DFT results

monoclinic ordered FrCs₀.₅K₁.₅Cl₃ (space group #12), cell parameters taken from Fr₂CsK₃Br₆ by hybrid DFT (HSE06) => calculated minimum direct band gap 5.591 eV
tetragonal Ta₂AgPt₅ (space group #123) by DFT (LDA) (remark: doubtful: it includes the strain energy of another functional's geometry) => ΔHf -0.59 eV atom⁻¹